Computed values

We ran RPBE on rescaled r2SCAN geometries on one nitrogen atom introduced into the amorphous TaN structure (in one cell, at the most stable site, with nearby atoms Ta 2.05, Ta 2.07, Ta 2.16, Ta 2.22, Ta 2.34 Å away, without zero-point energy) (remark: not checked against measurements; the glass itself settled at a site, which makes this unsure; a most stable site has a host atom moved to another place, and a lower one may have been missed; a learned potential made the glass) and found that its solution energy at the most stable site (per atom, from N2 gas) is -1.15 eV.

When one nitrogen atom introduced into the amorphous WSi₂ structure (energetically most favourable site in one cell, with silicon neighbours 1.72, 1.74 and 1.76 Å away, ZPVE omitted) is calculated with PBEsol on rescaled r2SCAN geometries (remark: not checked against measurements; a learned potential made the glass), the solution energy at the most stable site (per atom, from N2 gas) is -1.00 eV.

We ran r²SCAN on one chlorine atom introduced into the amorphous Ti₄₂Si₈N₅₀ structure (in one cell, at the most stable site, with nearby atoms Ti 2.45, Ti 2.47, Ti 2.49, N 2.73, N 2.75, N 2.77, Ti 3.01 Å away, without zero-point energy) (remark: not checked against measurements; a most stable site has a host atom moved to another place, and a lower one may have been missed; a learned potential made the glass) and found that its solution energy at the most stable site (per atom, from Cl2 gas) is -1.28 eV.